First-principles data

When Al_4 cluster on the clean α-Al$_2$O$_3$(0001) surface (energetically preferred 3D or upright adsorption geometry) is calculated with r2SCAN+rVV10, the d$_{min}$(Al-Al) in the cluster is 2.44 Å, the distance to the nearest surface O atom is 1.84 Å, the cluster-projected net spin moment, Hirshfeld scheme is 0.0 μB and the adhesion energy of the cluster to the support, without cluster relaxation energy (positive = attractive) is 6.52 eV.
We ran ωB97M-V//r2SCAN+rVV10 with a CCSD(T) cluster correction on the etch step (*Si)SiCl3 + HF(g) + H2O(g) → *SiH + H2O(g) + SiCl3F(g) (HF breaking the last Si-Si back bond, with H2O as the proton's relay) on Si(111), with one H on each top Si atom (1.15 nm² cell) (remark: r2SCAN+rVV10 missed its lab check on barriers; a higher saddle may lie on the way; the saddle covers only a later part of the step; the saddle covers only part of the step) and found that its reverse reaction barrier with the products still adsorbed is 2.98 eV.
We ran PBEsol at r2SCAN's lattice on a H interstitial defect in zinc blende Si$_{0.5}$Ge$_{0.5}$ (space group F-43m, #216) (an ordered alloy, charge -1, C3v symmetry, local vibrational mode: the 2nd highest of 3, a bend or wag of H across its bond to Si, 2-fold degenerate) and found that its harmonic frequency calculated in the 64-atom host supercell with one k-point is 776 cm⁻¹.
When a single H adatom on Cu(111) is calculated with transition-state theory on r2SCAN+rVV10 (remark: this method missed its lab check on barriers), the per-path rate constant for hopping in the lowest-barrier direction at 25 °C is 8.1e+10 s⁻¹ and the per-path rate constant for hopping in the lowest-barrier direction at 100 °C is 2.3e+11 s⁻¹.
We ran LAK on r2SCAN geometries on an O atom (neighbours Ga at 1.85 Å (which has 4 O), Ga at 1.87 Å (4 O), Zn at 2.00 Å (3 O), Zn at 2.43 Å (4 O); 3.48 Å from the defect) at an O vacancy (charge 0; the missing O was bonded to 2 Ga and 1 Zn; nearest metals Ga at 1.4 Å, Zn at 1.8 Å, Ga at 2.1 Å, Ga at 3.3 Å and Zn at 3.3 Å) in amorphous Ga-Zn oxide (Ga:Zn = 1:1) (remark: such values missed their lab check; a learned potential made the glass; the sign means little, as η is near 1) and found that its NQCC C_Q for ¹⁷O is 3.18 MHz and its η$_Q$ is 0.89.
We ran DFT-r2SCAN on fluorine incorporated in place of oxygen in an amorphous In-Zn-O network (In-to-Zn ratio of 1 to 2) (O site with d(O–Zn) = 1.88 Å and d(O–In) = 2.03, 2.05 Å in the defect-free cell) (remark: a learned potential made the glass; not checked against measurements; one site in one model; in a larger cell the conduction band may take its electrons) and found that its (-/+) transition level below the conduction band is -0.62 eV.
When an O atom (bonded to 1 In and 3 Zn; 3.99 Å from the defect) at an O vacancy (charge +2; the missing O was bonded to 1 In, 1 Ga and 1 Zn; nearest metals Ga at 1.9 Å, In at 2.1 Å, Zn at 2.3 Å, Zn at 3.2 Å and Zn at 3.3 Å) in amorphous In-Ga-Zn oxide (In:Ga:Zn = 1:1:4) is calculated with DFT-r2SCAN (remark: such values missed their lab check; a learned potential made the glass; includes a lasting rearrangement of the glass), the NQCC C_Q for ¹⁷O is 3.10 MHz and the η$_Q$ is 0.26.
We ran DFT-r2SCAN on a F atom occupying an O lattice site complexed with a N atom occupying an O lattice site in zincite (ZnO) (global-minimum configuration found for each charge state) (remark: not checked against measurements) and found that its minimum principal component of the elastic dipole tensor, charge state +1, Fermi level at the valence band maximum (positive for expansion) is 3.7 eV, its middle of the three eigenvalues of the elastic dipole P, charge state q = +1, Fermi level pinned at the VBM, P > 0 for expansion is 5.9 eV and its elastic dipole tensor, max. principal value (q = +1, E$_F$ at VBM, > 0 for expansion) is 7.4 eV.
We ran DFT-r2SCAN on interstitial O in amorphous In-Ga oxide (In:Ga = 1:2) (charge -2, as an oxide ion, with O bonded to Ga at 1.85 Å, Ga at 1.90 Å, In at 2.36 Å) (remark: a learned potential made the glass) and found that its highest defect-mode frequency in the harmonic, fixed-host approximation is 586 cm⁻¹ and its Bader partial charge on that oxygen is -1.32 e.
When Fe-site Mn impurity at the screw dislocation (b = 1/2⟨111⟩) in Fe (space group Im-3m, #229) (b = 1/2⟨111⟩, ξ ∥ ⟨111⟩, defect repeated periodically every 7.4 Å along the line) is calculated with RPBE, the nearest-neighbor distance of Mn in the bulk is 2.49 Å and the Löwdin partial charge of Mn in bulk material is 0.31 e.
When Lu-doped wurtzite AlN with Lu on 33.3% of cation sites ((0001) film, biaxial strain ε = 0%, one quasi-random cation arrangement in an Al$_{32}$Lu$_{16}$N$_{48}$ cell) is calculated with DFT-r2SCAN (remark: the same calculation in r2SCAN+rVV10 missed its lab check), the in-plane optical dielectric constant (perpendicular to c) is 4.99 and the out-of-plane optical dielectric constant (parallel to c) is 5.16.
When Zr2Be17 (space group R-3m) (r2SCAN structure) is calculated with HSE06 + Boltzmann transport with a constant relaxation time (remark: the same calculation in r2SCAN missed its lab check on Hall coefficients for a constant mean free path), the ordinary R$_H$ (B ∥ a, B → 0, 295 K) is 2.56 ×10⁻¹⁰ m³/C, the low-field ordinary Hall coeff. (295 K, B ∥ c, n-type negative) is 1.22 ×10⁻¹⁰ m³/C and the orientationally averaged weak-field ordinary Hall coefficient at 295 K is 2.11 ×10⁻¹⁰ m³/C.
When Ru(tmm) adsorbed on Ru(10-15) (tmm: trimethylenemethane) is calculated with optB88-vdW//rev-vdW-DF2 (remark: the same calculation in rev-vdW-DF2 missed its lab check), the formation energy with Ru(s), CH$_4$(g) and H$_2$(g) as reference states is 2.38 eV.
When the process e⁻ + Sn(NH$_2$)$_2$ → Sn(NH$_2$)⁻ + NH$_2$ (DEA, gas phase) is calculated with B2GP-PLYP-D3(BJ)//ωB97X-D3(BJ) (remark: not checked against measurements), the thermodynamic threshold (T = 0 K) is 2.70 eV.
We ran HSE06 on r2SCAN geometries on an O atom (bonded to 4 In; 3.10 Å from the defect) at an O vacancy holding two H (charge +2; as one H on metal and a hydroxyl; the missing O was bonded to 4 In and 1 Zn; nearest metals Zn at 2.0 Å, In at 2.3 Å, In at 2.6 Å, In at 2.7 Å and In at 2.8 Å) in a-In-Zn-O (cation ratio In:Zn = 5:1) (remark: such values missed their lab check; a learned potential made the glass) and found that its NQCC C_Q for ¹⁷O is -4.55 MHz.
When a shorted capacitor of wurtzite AlN (0001) between Au(111) electrodes (8 cation planes thick, fcc Au strained to fit the film, abrupt single-domain model) is calculated with HSE06 band edges on the r2SCAN+rVV10 line-up (remark: this method missed its lab check; the electrode is strained by up to 6.6%), the electron injection barrier at the electrode from which the polarization points away is 4.19 eV, the electron barrier height for polarization directed toward the interface is 3.09 eV, the Schottky barrier for holes Φ$_{Bp}$ (P away from the contact) is 1.45 eV and the hole barrier height for polarization directed toward the interface is 2.55 eV.